VMnB2 (space group P21/m); DFT-r2SCAN; atomic volume: 9 Å^3/atom
La2GeTe (space group R-3m); r²SCAN+rVV10; atomic volume: 33 Å^3/atom
Li1 Ni2 Sb2 Ta1 (space group I$\bar{4}$2d); DFT-r2SCAN; atomic volume: 17 Å^3/atom
Pa3Ni3Sb4 (space group I-43d), no spin; r²SCAN+rVV10; atomic volume: 20 Å^3/atom
Cl1 Cr1 O4 S1 (space group C2/c); r²SCAN+U; atomic volume: 14 Å^3/atom
As1 Ba1 Cs1 P6 (space group P2$_{1}$/m); r²SCAN+rVV10; atomic volume: 31 Å^3/atom
F6 Mo1 Tl2 (space group I4/mmm); r²SCAN+U; atomic volume: 18 Å^3/atom
Cl6 Li1 V1 W1 (space group P312); r²SCAN+U; atomic volume: 23 Å^3/atom